First-principles data

Li2AlGaS3Se (P1)
functional: rVV10
calculated band gap: 2.8 eV

CdZn2S3 (I-4m2), biaxially strained by -1.5% in the (001) plane
functional: HSE06
calculated band gap: 2.8 eV

Zn4Hg2Se2TeS3 (C2)
functional: HSE06
calculated band gap: 1.5 eV

CdSe (R3m)
functional: GW (G0W0 from r2SCAN)
calculated band gap: 1.4 eV
observed: CdSe (phase not stated): band gap = 1.74 eV (direct, approximate)

Rb2CsKAg4S4 (C2/m), -1% biaxial strain in the (100) plane
functional: HSE06
calculated band gap: 1.3 eV

ordered Ba0.375Sr0.625Pb2 (Pm), constrained to the Ba3Sr5Sn16 lattice
functional: HISS
calculated band gap: 0.0 eV

Sr2CaSSe2 (C2/c)
functional: HSE06
calculated band gap: 3.1 eV

corundum-type V2O3 (R-3c), -2.4% biaxial strain in the (10-10) plane
functional: HSEsol
remark: doubtful
calculated band gap: 0.8 eV
observed: unstrained V2O3 (phase not stated): band gap = 0.66 eV (low-temperature insulating phase)